First-principles data

Within transition-state theory on optB88-vdW//r2SCAN+rVV10 (no better than guessing on published processes), the initial uptake of tricarbonyl(trimethylenemethane)ruthenium after the inhibitor benzaldehyde (100 Pa; a layer with a one-molecule gap in each cell wherever it stays) on bare Ru(0001) surface versus a methylated amorphous SiO₂ surface used to model SiOCH, with 2.8 Si-CH₃ and 1.4 OH per nm² (precursor pressure of 10 Pa) (remark: r2SCAN+rVV10 missed its lab check on sticking probabilities; first steps on ideal surfaces, not a film's selectivity; one patch of a glass that a learned potential made; the slab may have a lower form; this approach missed its lab check on selectivity; uptake on Ru(0001) may be too high; uptake on SiOCH is rough) is found to have a log10 of the relative uptake rate on Ru(0001) versus SiOCH at 150 °C of 5.0.